Simulation summary

formula  symmetry  theory  remark  mixing energy relative to BaGa₂ and BaGe₂ in the P6/mmm structure [meV/atom]
BaGaGe  P6̄m2  MACE-MPA-0 (machine-learned potential)  doubtful: the cell and its end members may not have kept one structure  -65.85